First-principles data

compound & space group & theory & enthalpy of formation [eV per atom] \\
\hline
W3MoGe & P4/nmm & r2SCAN meta-GGA & 0.0 \\